Calculations on a neutral vanadium-site vacancy in VAg₃Se₄ (space group P4̄3m) (supercell of 32 atoms) with r²SCAN yield an average nearest-neighbor outward relaxation at the defect site of 0.652 angstrom and a largest displacement of a host atom of 0.819 angstrom.
Calculations on Ni5O8 (space group C2/m) with r²SCAN (remark: not the ground state) yield a length of lattice vector a of 9.164 angstrom, a unit cell dimension b of 5.578 angstrom and a unit-cell edge length c of 4.770 angstrom.
Calculations on Ta₂Ti₄C₅ (space group C2/m) with PET-OMAD-S (machine-learned potential) yield a B0 of 209 GPa.
With r²SCAN, we obtain for Cl on the O site in IrK₄O₄ (space group C2/m) (site fraction 1/16) a net μ_spin per cell of 11 Bohr magnetons and a maximum local spin moment of 1.359 Bohr magnetons.
Calculations on a (101) slab of TiY₈ (space group I4/mmm) (8.8 Å thick) with r²SCAN+D3(BJ)-ATM+SOC (remark: doubtful: it includes the strain energy of another functional's geometry) yield a γ_surf of 1.15 J/m².
Calculations on ordered TaSe₁.₇₅S₀.₂₅ (space group Cm) with r²SCAN+D3(BJ) (remark: doubtful: it includes the strain energy of another functional's geometry) yield a mixing energy relative to TaS₂ and TaSe₂ in the R3̄m structure of 0.877 meV/atom.
Calculations on Cu on the Fe site in FeBa₃O₄ (space group R3̄c) (site fraction 1/4) with HSE yield a calculated E_LUMO − E_HOMO of 1.623 eV, a net μ_spin per cell of 13 Bohr magnetons and a maximum local spin moment of 3.505 Bohr magnetons.
With r²SCAN+rVV10, we obtain for a (110) slab of tetrataenite (FeNi) (7.0 Å thick) (remark: doubtful: it includes the strain energy of another functional's geometry) a γ_surf of 2.86 J/m².
With r²SCAN, we obtain for IrSr₃BaS₆ (space group R3̄c) a formation energy per atom of -1.77 eV per atom.
Calculations on a (010) slab of V₂TaN (space group C2/m) (4.4 Å thick) with r²SCAN yield a γ_surf of 2.43 J/m².
With GGA-PBEsol, we obtain for Bi on the Si site in AlMnSi (space group I4mm) (site fraction 1/16) a net μ_spin per cell of 0.963 Bohr magnetons and a maximum local spin moment of 0.136 Bohr magnetons.
With HSE, we obtain for Ge2SbS3 (space group P-1) an electronic density of states near the Fermi level (within about 0.4 eV) of 0.165 states/eV per atom.
With HSE, we obtain for a (101) film of TaIr (about 11 Å thick ({210} on the underlying cubic axes), with Pd for the outermost Ir) a calculated band gap of 0.00 eV.
With GGA-PBEsol, we obtain for CuMn₄O₈ (space group C2/m) a length of lattice vector a of 9.814 angstrom, a unit cell dimension b of 5.619 angstrom, a unit-cell edge length c of 6.512 angstrom, a ρ of 4.944 g/cc, an average nearest-neighbor distance of 1.905 angstrom and a lattice angle β of the conventional cell of 129.7 degrees.
Calculations on a (010) slab of Mo₂WVSi₈ (space group Cmm2) (3.9 Å thick) with MGGAC yield an electronic density of states near the Fermi level (within about 0.2 eV) of 0.988 states/eV per atom.
With HSE, we obtain for a (100) slab of Ni₂Pt₃Co (space group C2/m) (19.4 Å thick) a magnetization M of 0.93 μ_B/atom.
Calculations on a (100) slab of MgSO₄ (space group I4̄) (5.2 Å thick) with HSE yield a calculated band gap of 7.34 eV.
With HSEsol, we obtain for TiLaSb₂ (space group P4/nmm) a calculated band gap of 0.00 eV.
Calculations on ordered Sr₀.₅Ca₀.₅S (space group I4₁/amd) with HSE yield a volume per atom of 25.4 Å3/atom.
Calculations on Ru3CoNiAl5 (space group P4mm) with vdW-DF-cx yield an electronic density of states near the Fermi level (within about 0.4 eV) of 0.579 states/eV per atom.
Calculations on PtSnGe (space group F4̄3m) with GGA-PBEsol yield an electronic density of states near the Fermi level (within about 0.2 eV) of 0.404 states/eV per atom, a mean Fermi velocity ⟨vF⟩ of 7.805 10⁵ m/s, a Voigt–Reuss–Hill shear modulus of 17.81 GPa, a Hill-averaged Young's modulus of 50.84 GPa, an elastic modulus C11 of 150.2 GPa and an elastic modulus C12 of 100.1 GPa.
Calculations on Cd on the Co site in CoTiSi (space group P6̄2m) (site fraction 1/9) with TM (remark: doubtful: it includes the strain energy of another functional's geometry) yield a substitutional energy of 2.29 eV.
Calculations on the (100) surface of MnNiP (space group P4/nmm) (8.4 Å film) with GGA-PBEsol yield a magnetization M of 0.81 μ_B/atom.
With PET-OMat-S (machine-learned potential), we obtain for a (110) slab of AlInSc₂N₄ (space group P4mm) (8.9 Å thick) a γ_surf of 0.76 J/m².